indium gallium zinc oxide in R3m, no. 160, Mn<sub>Zn</sub> by r²SCAN -> local moment on the Mn atom (charge +1, in its PAW sphere) 3.67 μB, local moment on the Mn atom (charge 0, in its PAW sphere) 4.46 μB
zirconium dioxide in P4<sub>2</sub>/nmc, no. 137, Mn<sub>Zr</sub> by r²SCAN -> local moment on the Mn atom (charge +2, in its PAW sphere) 1.02 μB, local moment on the Mn atom (charge +1, in its PAW sphere) 1.82 μB, local moment on the Mn atom (charge 0, in its PAW sphere) 2.90 μB, local moment on the Mn atom (charge -1, in its PAW sphere) 3.73 μB, local moment on the Mn atom (charge -2, in its PAW sphere) 4.52 μB
monoclinic hafnia, Mn<sub>Hf</sub> by r²SCAN -> local moment on the Mn atom (charge -1, in its PAW sphere) 3.75 μB, local moment on the Mn atom (charge -2, in its PAW sphere) 4.52 μB